{"formula": "CoRh2Pd", "sg": "#119", "xc": "PBEsol", "enthalpy of formation [eV per atom]": 0.11}
{"formula": "La2Pt2SbP", "sg": "#156", "xc": "TM", "remark": "doubtful: it includes the strain energy of another functional's geometry", "enthalpy of formation [eV per atom]": -1.22}
{"formula": "Hg3Mg4Se7", "sg": "#146", "xc": "HSE06", "enthalpy of formation [eV per atom]": -0.94}
{"formula": "RaBi2O6", "sg": "#162", "xc": "r²SCAN+D3(BJ)", "enthalpy of formation [eV per atom]": -1.50}
{"formula": "TaNbZn", "sg": "#129", "xc": "SG4", "enthalpy of formation [eV per atom]": 0.13}
{"formula": "Cu2InGaSe2S2", "sg": "#42", "xc": "PBEsol+D3(BJ)", "remark": "doubtful: it includes the strain energy of another functional's geometry", "enthalpy of formation [eV per atom]": -0.48}
{"formula": "In5GaP5As", "sg": "#25", "xc": "PET-MAD-S 1.6 (machine-learned potential)", "enthalpy of formation [eV per atom]": -0.38}
{"formula": "Sc2AsO", "sg": "#166", "xc": "PBEsol", "enthalpy of formation [eV per atom]": -2.03}
{"formula": "HfReS2Te2", "sg": "#156", "xc": "TM", "remark": "doubtful: it includes the strain energy of another functional's geometry", "enthalpy of formation [eV per atom]": -0.53}
{"formula": "Y2Zr2GeSi", "sg": "#99", "xc": "SCAN", "enthalpy of formation [eV per atom]": -0.76}
{"formula": "TiRhGa", "sg": "#194", "xc": "r²SCAN+D3(BJ)", "enthalpy of formation [eV per atom]": -0.81}
{"formula": "Mg2Cd2Zn2SeS5", "sg": "#1", "xc": "r²SCAN+D3(BJ)", "remark": "doubtful: it includes the strain energy of another functional's geometry", "enthalpy of formation [eV per atom]": -1.16}